1. unterminated 4H-SiC(11$\bar{2}$0) surface, Cl atom (bonded to Hf, and to Si of the surface; one of 2 alike) of intact adsorbed HfCl4, adsorbed at a surface density of 0.93 × 10¹⁴ per cm²: r2SCAN+rVV10 bond length d(Cl-Hf) 2.59 Å, adsorbate–surface Cl–Si bond length 2.21 Å, z coordinate relative to the highest non-hydrogen atom of the slab without adsorbate 2.0 Å